Simulation summary

- monoclinic zirconium oxide in P2₁/c, monoclinic, Sc_Zr–Ti_Zr complex, charge 0, spin 1/2, about C1 symmetry, nucleus: O with 2 Zr at 2.18 to 2.26 Å and 1 Sc at 2.19 Å, with the most spin: HSE06 (remark: a lower, rearranged state exists) ¹⁷O principal hyperfine coupling constant (smallest in magnitude) 76.4 MHz, oxygen-17 hyperfine interaction tensor eigenvalue with the middle absolute value 77.2 MHz, largest-magnitude principal value of the ¹⁷O hyperfine tensor -287 MHz, A_iso^core(¹⁷O) 103 MHz
- am-InGaZnO₄, O atom (bonded to 2 In and 2 Zn; 3.85 Å from the defect) at an O vacancy with one H 2.7 Å away (charge -1; as H on metal; the missing O was bonded to 1 In and 2 Zn; the metals nearest to the vacant site are Zn at 1.2 Å, Zn at 1.8 Å, In at 2.3 Å, Ga at 2.9 Å and Ga at 2.9 Å): r2SCAN (remark: not checked against measurements; a learned potential made the glass; metals trap two of the electrons, and in HSE06 such forms are almost never as stable as charge +1; without the cell's charged background, about 0.2 eV higher per unit of positive charge; with the core hole its sign may differ) ΔEB(O 1s, initial state) with respect to the pristine-film O average -0.36 eV, initial-state oxygen 1s core-electron binding energy minus that of the same atom without the defect -0.02 eV
- CoSi2 in Fm-3m, Ir migration by the vacancy mechanism, on Co's site, paired with a vacancy of Co: r2SCAN (remark: this method missed its lab check; an upper bound) Ea for diffusion at constant cv 2.43 eV
- ScAl in Pm-3m, Ni migration by the vacancy mechanism, on Sc's site, paired with a vacancy of Sc, rich limits set by the pure elements or spontaneous vacancies, ignoring other compounds: PBEsol on r²SCAN geometries (remark: the same calculation in r2SCAN missed its lab check; the whole cell distorts, so it may depend on the cell's size; may not be converged with the cell's size; an upper bound; diffusion in real samples may be far faster) activation energy of diffusion with equilibrium vacancies, Sc-rich 3.00 eV, activation energy of diffusion with equilibrium vacancies, Al-rich 2.06 eV
- amorphous In-Ga-Zn-O (In:Ga:Zn = 1:4:1), Ga atom (bonded to 4 O; 3.22 Å from the defect) at an O vacancy (charge +2; the missing O was bonded to 2 Ga and 1 Zn; nearest metals Ga at 2.2 Å, Zn at 2.5 Å, Ga at 2.9 Å, Ga at 3.0 Å and Ga at 3.2 Å): HSE06 on r²SCAN geometries (remark: such values missed their lab check; a learned potential made the glass; includes a lasting rearrangement of the glass) ⁷¹Ga C_Q -25.3 MHz
- NH-terminated TiN(111) (1 ML of NH on the sites of the next N layer), Si atom (in C4H12NSi; bonded to 2 H and N, and to N of the surface) of the adsorbed product of the step N-H* + SiH2(NEt2)2 → N-SiH2(NEt2)* + HNEt2, coverage 1.08 per nm²: r²SCAN ΔSCF on r²SCAN+rVV10 geometries (remark: its lab check passed, but had no case like this; an idealized termination; the product may have lower forms; the hole is probably overscreened in this small cell) Si 2p3/2 binding energy (referenced to the Fermi level, calibrated to one measured line) 101.24 eV
- amorphous silicon oxycarbide with 9% C and no H (modelled as Si42C10O64), reaction Si-C + H2S → Si-SH + H-C of one molecule with one Si-C bond, at one 1.93 Å bond picked as typical, with the attacked Si bonded to 2 O and 2 C, and the leaving C to 4 Si at angles of 108°, 111° and 127° to the bond: r²SCAN+rVV10 (remark: the glass is a bond-switching model) calculated Γ-point band gap of the cell before the molecule is introduced 5.45 eV, calculated Eg (supercell, Γ, pre-reaction complex) 4.34 eV, calculated gamma-point energy gap of the simulation cell at the TS geometry 3.95 eV, calculated HOMO–LUMO gap of the product cell at Γ 4.57 eV
- isolated Mn atom adsorbed at the B-type ledge of Os(0001) (triangular microfacet geometry): RPBE (remark: the same calculation in r2SCAN+rVV10 missed its lab check on barriers) activation energy for adatom hopping on the upper terrace 0.208 eV, ledge diffusion barrier, hopping at the foot of the step 0.291 eV, step-descent barrier by hopping, from the upper step edge 0.488 eV, step-edge (Ehrlich–Schwoebel) barrier for interlayer hopping, descent saddle minus terrace saddle 0.368 eV
- amorphous In-Zn mixed oxide with a molar In-to-Zn ratio of 5:1, In atom (bonded to 6 O; 3.89 Å from the defect) at interstitial H (charge -1; as H on metal; nearest metals In at 1.9 Å, In at 2.0 Å, Zn at 2.7 Å, In at 3.2 Å and In at 3.4 Å): HSE06 on r²SCAN geometries (remark: such values missed their lab check, which had only other elements; a learned potential made the glass; usually not the lowest form at this charge) indium-115 quadrupolar coupling C_Q 213 MHz
- GaN(101̄0) at zero adsorbate coverage, etch step Cl2(g) → Cl (on 1 Ga and 1 N) + Cl (on 1 Ga) (Cl2 breaking its Cl-Cl bond), 0.99 nm² cell: r²SCAN+rVV10 (remark: not checked against measurements) relative energy of the most energetically favourable product found for the same dissociation (separated reactants taken as zero, bonding possibly unlike that in the equation) -3.25 eV
- bare W(110), surface W atom (bonded to 10 W, and to Cl of the adsorbate; level with the adsorbate-free surface's top heavy atom; one of 2 alike) beside reacted SiCl2 (split into ClSi (on W) and Cl (on W)), coverage 0.88 per nm²: r²SCAN+rVV10 (remark: other products may be lower) smallest bond length d(W–W) 2.66 Å, d_max(W–W) 3.20 Å, surface–adsorbate W–Cl bond length 2.48 Å
- Ni(cyclo[CCHCHCHCH]) adsorbed on Si-terminated NiSi2(111) precovered with 15.6 Ni per nm², 1.15 nm² cell: r²SCAN+rVV10//rev-vdW-DF2 (remark: the same calculation in rev-vdW-DF2 missed its lab check on clean surfaces; an adsorbed state may be short-lived; it binds differently on the clean surface) shift in adsorption energy vs. the clean surface (positive if weaker) 0.45 eV